DFT results

Q: What does HSE06@PBE give for the (11-20) surface of rhombohedral CsGeCl3 (space group R3m) (7.7 Å film)?
A: The CBM depth below vacuum is 2.3 eV.